Computed values

Formula & System & Method & Remark & Computed gap of the cell at Γ (at the transition state) [eV] \\
\hline
amorphous Si$_{2}$N$_{2}$O network & reaction Si-O + NH3 → Si-NH2 + H-O of one molecule with one Si-O bond, one typical bond, r = 1.61 Å, θ(Si–O–Si) = 163°, nearest neighbors of attacked Si: 1 O and 3 N, of leaving O: 2 Si & PBE0-D3(BJ) on r2SCAN+rVV10 geometries & a learned potential made the glass; the highest of 2 saddles; a higher saddle may lie on the way & 5.51 \\